Calculated properties

## freestanding (001)-oriented tetragonal Hf0.5Zr0.5O2 (P42/nmc) thin film with a thickness of 6 cation layers, Miller indices referred to a 3.6 × 3.6 × 5.2 Å cell, alternating Hf and Zr planes, 2 H2O adsorbed per 26 Å² cell on each surface
HSE06 on r2SCAN+rVV10 geometries results
remark: not checked against measurements; the bare film is only metastable; it may have no barrier to the lower form; sensitive to the arrangement of H; only metastable
ionization energy shift with respect to the bare film (referenced to the bulk band edge, average of both faces): -1.65 eV

## cobalt monosilicide (P213), He_i, helium pressure of 1 bar, provided no compound is formed
PBEsol on rescaled r2SCAN geometries results
remark: not checked against measurements
log₁₀ solubility of He (He/host atomic ratio) at 100 °C: -83.7
log₁₀ solubility of He (He/host atomic ratio) at 400 °C: -49.1
log₁₀ solubility of He (He/host atomic ratio) at 800 °C: -33.0

## product adduct Ti(CH3CH(CH3)O)3Cl···CH3CH(CH3)OH of the gas-phase protolysis of Ti(CH3CH(CH3)O)4 by HCl, multiplicity: singlet
ωB97X-D3(BJ) results
r(H–O) for the bond made in the reaction: 0.97 Å
H-O Mayer bond order (bond formed by the reaction): 0.92

## alpha-quartz germanium dioxide, Hf_Ge, charge +1, spin 1/2, about C1 symmetry, nucleus: Ge with 4 O at 1.72 to 1.74 Å, 4.33 Å from the atom with the most spin
HSE06 results
remark: the sign means little, as η is near 1
CQ(⁷³Ge): -10.9 MHz
EFG asymmetry parameter η: 0.92

## uncoated θ-TaN(0001) whose outermost layer is Ta, ordered monolayer of the phosphonic acid C6H7O3P (R-PO(OH)2 → RPO3H* + ½ H2, R = phenyl), Γ = 3.36 molecules nm⁻², 1/cell
rev-vdW-DF2 results
remark: this kind of calculation missed its lab check; such tilts were far too large; a packing that reacted further is lower, so the layer may not last
θ_tilt of the chains (vs surface normal): 1 °

## hafnium disilicide (Cmcm), free-standing [001] nanowire (d = 0.41 nm), HfSi2 per period, 3 atoms in total
RPBE on rescaled r2SCAN geometries results
remark: not checked against measurements
per-atom excess energy E_exc vs. bulk (0 K): 2.005 eV per atom
excess energy normalized by the nominal surface area at 0 K: 2.01 J m-2

## aluminum nitride, H_i–Ca_Al complex, lowest-energy configuration for each charge state
r2SCAN results
remark: not checked against measurements
V_rel (q = 0): 13.8 Å^3
dE_f/dε for biaxial strain in the (001) plane, tension positive, q = 0: -311 meV/%
strain derivative of the defect formation energy under uniaxial tension along [100], charge state 0: -111 meV/%

## α-Al2O3 (R-3c), Ni on Al's site, charge -1, spin 1, about C3 symmetry, nucleus: Al with 6 O at 1.83 to 2.01 Å, 2.76 Å from the atom with the most spin, mean of 3 alike
HSE06 results
remark: the isotropic part lacks core polarization
²⁷Al isotropic hyperfine coupling constant: -1.46 MHz
b(²⁷Al) = (A∥ − A_iso)/2: 0.87 MHz

## SiO2(101) (α-cristobalite, 4.9 single silanols/nm²), band of the symmetric C-H stretch of CH3 bonded to Si (3 modes per cell) at the reacting site before the step O-SiMe3* + SiH(NMe2)3 → O-SiH(NMe2)2* + SiMe3(NMe2) (earlier: SiMe3(NMe2) binds at O-H and loses NMe2 as HNMe2), supercell cross-section 1.6 nm²
PBEsol results
remark: such values missed their lab check in r2SCAN+rVV10
intensity-weighted mean harmonic frequency: 2945 cm^-1

## ordered ZnSe0.25S0.75 (P-43m), H_Se, chemically ordered alloy
r2SCAN results
Bader charge on H for defect charge state q = +1: -0.46 e
Bader charge on H for defect charge state q = -1: -0.45 e

## a single Cr adatom on bare GaN(10-10)
transition-state theory on HSE06//r2SCAN+rVV10 with r2SCAN+rVV10's prefactor results
remark: the same calculation in r2SCAN+rVV10 missed its lab check on barriers; the adatom is metastable, as it's lower once it enters or rearranges the surface; assumes that the spin changes freely along the path; the prefactor is assumed, and may be tenfold off
site-to-site jump frequency per path along the easiest direction at 25 °C: 38000 s⁻¹
site-to-site jump frequency per path along the easiest direction at 100 °C: 1.8e+06 s⁻¹
site-to-site jump frequency per path along the easiest direction at 250 °C: 1.5e+08 s⁻¹
site-to-site jump frequency per path along the easiest direction at 400 °C: 1.7e+09 s⁻¹

## decomposition of surface-bound cyclo[CH(SiI2)CHCHCHCH] to surface cyclopentadienyl and surface SiI2 on Ti5Si3(0001) terminated by both Si and Ti
harmonic transition-state theory on r2SCAN+rVV10//rev-vdW-DF2 results
remark: the same calculation in rev-vdW-DF2 missed its lab check on barriers; run without spin, with rev-vdW-DF2's change with spin added; the program warned about an electronic state
log10 of the backward rate constant in site⁻¹ s⁻¹ at 300 °C and unit coverages: -9.3

## monoclinic HfO2 (P21/c), In on Hf's site next to Ta on Hf's site, charge -1, spin 1/2, about C1 symmetry, nucleus: O with 3 Hf at 2.16 to 2.25 Å and 1 Ta at 2.17 Å, 2.17 Å from the atom with the most spin
r2SCAN on HSE06 geometries results
¹⁷O quadrupole coupling constant: -0.95 MHz
atomic spin population (Voronoi partitioning): 0.041 electrons

## fluorinated anatase TiO2(101), with 5.2 terminal F and 5.2 bridging F per nm², recoil ejection of TiF from the surface, kick along the outward normal to the entire TiF group with the ligands it shares with neighbours, 5 Ti–O and 1 F–Ti surface bonds, Ti 2.80 Å beneath the top atom, cell area 1.16 nm², 0 K
r2SCAN results
average Bader charge on the bonded Ti neighbours prior to recoil: 2.34 e

## 4H-silicon carbide (P63mc), V_Si–Ti_Si complex, Si_h–Si_k site pair, M(q = -2) = 2 μ_B, M(q = -3) = 1 μ_B
DD-r2SCAN results
remark: such values missed their lab check
vertical transition energy for radiative electron capture, initial charge state -2: 0.30 eV
optical ionization energy (vertical) for electron detrapping from charge -3: 1.12 eV
vertical emission energy for radiative hole capture at charge state -3: 2.38 eV
vertical optical ionization energy, hole to the valence band, initial charge state -2: 3.20 eV

## amorphous 1:1:2 indium-gallium-zinc oxide, Zn atom (bonded to 4 O and 1 H; to 3 O without the defect; 1.78 Å from the defect) at an O vacancy with one H 2.1 Å away (charge -1; as H on metal; the missing O was bonded to 2 Ga and 1 Zn; the metals nearest to the vacant site are Ga at 1.4 Å, Ga at 1.4 Å, Zn at 2.1 Å, In at 3.1 Å and Zn at 3.1 Å)
r2SCAN results
remark: not checked against measurements; a learned potential made the glass; metals trap two of the electrons, and in HSE06 such forms are almost never as stable as charge +1; without the cell's charged background, about 0.2 eV higher per unit of positive charge; with the core hole its sign may differ
initial-state Zn 1s core-level binding energy shift relative to the Zn average in the defect-free film: -0.05 eV
ΔEB(Zn 1s, initial state) with respect to the same site in the defect-free cell: -0.85 eV